First-principles data

Nb in place of one Si atom 5.4 Å below the Si-terminated C49-TiSi2(021) surface, axes a < c < b / RPBE on rescaled rev-vdW-DF2 geometries (remark: the same calculation in rev-vdW-DF2 missed its lab check on pure metals; the real surface would probably be partly covered by its own adatoms) / substitution energy (Nb taken from solid Nb, Si returned to solid Si) 1.18 eV
ordinary-density a-SiO₂ from a bond-switching model, with one extra La atom, Fermi level in the centre of the gap / r2SCAN+rVV10 on r2SCAN geometries (remark: not checked against measurements; the glass is a bond-switching model) / most stable charge state 1 e